r2SCAN+rVV10 on rescaled PBEsol geometries gives the solute In on the (111) surface of Cu (space group Fm-3m) (unreconstructed, with the B step (close-packed, with a triangular microfacet), on the vicinal (332) surface with terraces 11.7 Å wide, one In per 7.6 Å of step) (remark: not checked against measurements; sensitive to the k-mesh) a terrace-to-step segregation energy (lowest-energy site on each, positive for enrichment at steps) of 0.18 eV, a step energy change Δβ per unit length (In moved from terrace to step) of -24 meV/Å, a log10 enrichment factor of the preferred step site over the preferred terrace site from dilute-limit Boltzmann statistics at 25 °C of 3.0, a log10 enrichment factor of the preferred step site over the preferred terrace site from dilute-limit Boltzmann statistics at 200 °C of 1.9 and a log10 enrichment factor of the preferred step site over the preferred terrace site from dilute-limit Boltzmann statistics at 400 °C of 1.3.
r2SCAN+rVV10 on rescaled PBEsol geometries predicts that the solute Cu on the (110) surface of Mo (space group Im-3m) (unreconstructed, with the step along [1-11], on the vicinal (5 4 -1) surface with terraces 11.5 Å wide, one Cu per 8.1 Å of step) (remark: not checked against measurements) has a terrace-to-step segregation energy (lowest-energy site on each, positive for enrichment at steps) of 0.34 eV, a step energy change Δβ per unit length (Cu moved from terrace to step) of -42 meV/Å, a log10 enrichment factor of the preferred step site over the preferred terrace site from dilute-limit Boltzmann statistics at 25 °C of 5.7, a log10 enrichment factor of the preferred step site over the preferred terrace site from dilute-limit Boltzmann statistics at 200 °C of 3.6 and a log10 enrichment factor of the preferred step site over the preferred terrace site from dilute-limit Boltzmann statistics at 400 °C of 2.5.